PET-OMAD-S (machine-learned potential) predicts that CsRbNaAs (P63mc) has a V/N of 37 Å³ per atom. DFT-PBEsol predicts that AuZnInSe3 (Cm) has a V/N of 25 Å³ per atom.